We ran r2SCAN+rVV10 on the (0001) surface of hcp Ru (P63/mmc) (8.6 Å film) and found that its γ_surf is 3.22 J m⁻².

When a (001)-oriented Al₂SiO₅ surface (No. 63) (13.6 Å thick) is calculated with DFT-PBEsol, the E_vac − E_VBM is 7.85 eV.

We ran DFT-PBE on a (001)-oriented PdNiSi₂ surface (No. 11) (17.8 Å thick) and found that its DOS near EF (about ±0.2 eV) is 0.387 states/eV per atom.

We ran HSE06@PBE on a (110)-oriented zinc-blende SiGe surface (No. 216) (H-terminated 17.7 Å slab) and found that its calculated lowest direct bandgap is 1.413 eV.

We ran DFT (LDA) on a (110)-oriented Pb₂SeTe surface (No. 99) (12.7 Å thick) and found that its E_vac − E_VBM is 4.83 eV.

When a (10-10)-oriented CsTlI₂ surface (No. 164) (18.0 Å thick) is calculated with HSE06@PBE, the EA is 2.51 eV.

When a sheet of PdTaNbS6 (Cm) (1 layer) is calculated with PBE+D3(BJ), the DOS near EF (about ±0.2 eV) is 0.165 states/eV per atom.

We ran DFT-PBEsol on Hf-site Cu in HfO₂ (No. 137) (1 in every 8 substituted) and found that its calculated largest eigenvalue gap in the neighborhood of the Fermi level is 3.713 eV and its calculated HOMO-LUMO gap is 0.362 eV. Experimentally, undoped HfO2 (monoclinic, P21/c) has a band gap of 6.0 eV (approximate).

When a 2D sheet of HfS₂ is calculated with TPSS, the E_vac − E_VBM is 6.40 eV.

We ran DFT-PBE on the (010) surface of ScGaAl2N4 (Cm) (8.1 Å film) and found that its EA is 2.78 eV.

When a (010)-oriented Bi₃SbSeTe₅ surface (No. 8) (4.3 Å thick) is calculated with DFT (LDA), the average nearest-neighbor distance is 2.756 Å, the extent of the slab's atomic coordinates along the surface normal is 4.150 Å and the minimum nearest-neighbour distance is 2.642 Å.

When the (100) surface of MgSiO3 (C2/m) (12.6 Å film) is calculated with HSE06@PBE, the calculated lowest direct bandgap is 6.473 eV. In the lab, bulk MgSiO3 (enstatite, Pbca) shows a band gap of 8.8 eV (300 K, normal-incidence specular reflectance).

When orthorhombic OsB₂ is calculated with LAK, the DOS near EF (about ±0.4 eV) is 0.193 states/eV per atom.

When Ti-site W in HfZrTiN₃ (No. 156) (1 in every 4 substituted) is calculated with MACE-MPA-0 (machine-learned potential), the substitution energy is 3.11 eV.

When the (110) face of hafnon (HfSiO₄) (9.3 Å thick) is calculated with DFT-PBEsol, the E_vac − E_VBM is 7.91 eV.

We ran MACE-MPA-0 (machine-learned potential) on Yb₂SO (No. 123) and found that its ΔH_mix relative to YbO (Fm-3m) and YbS (Fm-3m) is 363.4 meV per atom.

When Ga-site Al in In₃GaO₆ (No. 146) (1 in every 4 substituted) is calculated with DFT-PBE, the substitution energy is -2.73 eV.

We ran PBE0 on a neutral Sc antisite on the Y site in Y₂Sc₂InN₅ (No. 12) (calculated in a cell of 30 atoms) and found that its calculated largest eigenvalue gap in the neighborhood of the Fermi level is 2.471 eV and its calculated HOMO-LUMO gap is 2.471 eV.

When a sheet of BiSbSe3 (C2/m) (1 layer) is calculated with DFT-HSE06, the EA is 4.67 eV.

We ran PBE+D3(BJ) on a 2D sheet of SnGeBi₄Se₈ (No. 8) (2 monolayers) and found that its cleavage energy Ecl is 0.47 J m⁻².

When a sheet of GeBi2Te4 (R-3m) (2 layers) is calculated with r2SCAN+rVV10, the E_vac − E_VBM is 5.09 eV.

We ran RPBE on a 2D sheet of Hf₂ZrS₆ (No. 12) (number of layers: 1) and found that its calculated lowest direct bandgap is 1.262 eV.

When Cd substituting for Bi in CsBi2 (Fd-3m) (1 in 16) is calculated with DFT-PBEsol, the length of lattice vector a is 9.595 Å, the doped-site bond distance d_avg, averaged over the 6 nearest neighbours is 3.381 Å and the ΔV_atom/V_atom is -0.811 %.

We ran DFT-HSE06 on a (111) surface slab of SrF₂ (thickness ≈ 10 Å, Cl substituted for the outermost F) and found that its calculated bandgap energy is 6.92 eV.

We ran DFT-PBEsol on a (100)-oriented tetragonal YOCl surface (9.8 Å thick) and found that its E_vac − E_VBM is 5.71 eV.

When NbWMoS₆ (No. 8) is calculated with rev-vdW-DF2 (remark: doubtful: it includes the strain energy of another functional's geometry), the E_form is -1.14 eV atom⁻¹.

When P-site Si in In₂Al₂PSb₃ (No. 160) (1 in every 4 substituted) is calculated with DFT-PBEsol, the DOS near EF (about ±0.4 eV) is 0.144 states/eV per atom.

We ran PBE+D3(BJ) on Ga₄TeSeS₂ (No. 156) (remark: doubtful: the gap is so narrow that the bands may be crossed or inverted) and found that its calculated bandgap energy is 0.09 eV.

When a (111)-oriented FeCo₃ surface (No. 221) (4.0 Å thick) is calculated with DFT (LDA) (remark: doubtful: it includes the strain energy of another functional's geometry), the γ_surf is 2.85 J m⁻².

We ran r2SCAN+D3(BJ) on a (100)-oriented α-cristobalite SiO₂ surface (5.0 Å thick) (remark: doubtful: it includes the strain energy of another functional's geometry) and found that its γ_surf is 0.85 J m⁻². In experiments on SiO2 (phase not stated), the mean surface energy is 0.2577 J/m² (powder, filler surface in air, sum of dispersion and polar components, gravimetric wetting measurement).

We ran DFT-PBE on CdTe (No. 156) and found that its length of lattice vector a is 4.676 Å and its c lattice constant is 7.665 Å.

We ran DFT-PBEsol on a 2D sheet of SnHf₂Se₆ and found that its EA is 5.35 eV.